DFT results

Within HSE06, GePdNi2Si2 in P4mm, tetragonal (remark: without LO-TO splitting) is found to have a highest-frequency Γ mode without LO–TO splitting of 366 cm⁻¹.

Within PET-OMAD-S (machine-learned potential), NbIr in P4/mmm (-1.5% uniaxial strain along [100]) (remark: without LO-TO splitting) is found to have a highest-frequency Γ mode without LO–TO splitting of 209 cm⁻¹.